Simulation summary

H-terminated Si(001)-2×1 (except at the reaction site), reaction SiH2Br2(g) → SiH2Br* + Br* (dissociative adsorption) at the two atoms of one dimer (bare Si and bare Si), simulation cell of area 2.36 nm² by transition-state theory on RPBE//r²SCAN+rVV10 (remark: r2SCAN+rVV10 missed its lab check on barriers) → log10 of the rate of crossing the barrier in s⁻¹ (from the gas at 1 Torr, per free site, 400 °C) -0.4, log10 of the rate of crossing the barrier in s⁻¹ (from the gas at 1 Torr, per free site, 600 °C) -0.1, log10 of the rate of crossing the barrier in s⁻¹ (from the gas at 1 Torr, per free site, 800 °C) 0.2, log10 of the rate of crossing the barrier in s⁻¹ (from the gas at 1 Torr, per free site, 1000 °C) 0.4
α-cristobalite SiO₂(101) with 4.9 Q3 silanols per nm², etch step (*CH2)2(*O)SiF + CH3F(g) → (*CH2)(*O)SiF2 + *CH2(CH3) (CH3F breaking the Si-C back bond; CH2 in place of two of the site's O neighbours), cell area 1.63 nm² by transition-state theory on ωB97M-V//r²SCAN+rVV10 (remark: r2SCAN+rVV10 missed its lab check on barriers) → log10 of the rate of crossing the barrier in s⁻¹ (from the gas at 1 Torr, per free site, 25 °C) -52.0, log10 of the rate of crossing the barrier in s⁻¹ (from the gas at 1 Torr, per free site, 250 °C) -28.9, log10 of the rate of crossing the barrier in s⁻¹ (from the gas at 1 Torr, per free site, 600 °C) -16.3, log10 of the rate constant of crossing the barrier in s⁻¹ (from the adsorbed state, 25 °C) -48.6, log10 of the rate constant of crossing the barrier in s⁻¹ (from the adsorbed state, 250 °C) -22.9, log10 of the rate constant of crossing the barrier in s⁻¹ (from the adsorbed state, 600 °C) -9.1
clean Ge(001)-(2×1) surface, ε_xx = ε_yy = −3.0%, reaction AsH3(g) → AsH2* + H* (dissociative adsorption) at the two atoms of one dimer (bare Ge and bare Ge), surface supercell of 2.41 nm² by transition-state theory on HSE06-D3(BJ)//r²SCAN+rVV10 (remark: r2SCAN+rVV10 missed its lab check on barriers) → log10 of the rate of crossing the barrier in s⁻¹ (from the gas at 1 Torr, per free site, 300 °C) 3.2, log10 of the rate of crossing the barrier in s⁻¹ (from the gas at 1 Torr, per free site, 400 °C) 3.1, log10 of the rate of crossing the barrier in s⁻¹ (from the gas at 1 Torr, per free site, 500 °C) 3.0, log10 of the rate constant of crossing the barrier in s⁻¹ (from the adsorbed state, 300 °C) 5.3, log10 of the rate constant of crossing the barrier in s⁻¹ (from the adsorbed state, 400 °C) 6.4, log10 of the rate constant of crossing the barrier in s⁻¹ (from the adsorbed state, 500 °C) 7.2
H:Si(001)-2×1, reaction GeCl2(g) + H* → GeHCl2* (insertion in a surface bond) at a surface Ge atom next to Si, simulation cell of area 2.36 nm² by transition-state theory on r²SCAN+rVV10 (remark: not checked against measurements) → log10 of the rate of crossing the barrier in s⁻¹ (from the gas at 1 Torr, per free site, 400 °C) -3.2, log10 of the rate of crossing the barrier in s⁻¹ (from the gas at 1 Torr, per free site, 600 °C) -2.2, log10 of the rate of crossing the barrier in s⁻¹ (from the gas at 1 Torr, per free site, 800 °C) -1.4, log10 of the rate of crossing the barrier in s⁻¹ (from the gas at 1 Torr, per free site, 1000 °C) -0.9, log10 of the rate constant of crossing the barrier in s⁻¹ (from the adsorbed state, 400 °C) 3.6, log10 of the rate constant of crossing the barrier in s⁻¹ (from the adsorbed state, 600 °C) 5.6
H-covered Si₀.₇₅Ge₀.₂₅(001)-2×1, coherently strained to Si (−1.0% in-plane strain), reaction Si2H6(g) + H* → SiH3* + SiH4(g) (exchange with a surface group; the molecule's Si atom gives one of its own H atoms to the leaving group, and takes the surface's) at a surface Si atom, surface supercell of 2.36 nm² by transition-state theory on HSE06-D3(BJ)//r²SCAN+rVV10 (remark: not checked against measurements; one random arrangement of the alloy) → log10 of the rate of crossing the barrier in s⁻¹ (from the gas at 1 Torr, per free site, 400 °C) -8.2, log10 of the rate of crossing the barrier in s⁻¹ (from the gas at 1 Torr, per free site, 600 °C) -5.7, log10 of the rate of crossing the barrier in s⁻¹ (from the gas at 1 Torr, per free site, 800 °C) -4.1, log10 of the rate of crossing the barrier in s⁻¹ (from the gas at 1 Torr, per free site, 1000 °C) -3.0, log10 of the rate constant of crossing the barrier in s⁻¹ (from the adsorbed state, 400 °C) -1.4, log10 of the rate constant of crossing the barrier in s⁻¹ (from the adsorbed state, 600 °C) 1.8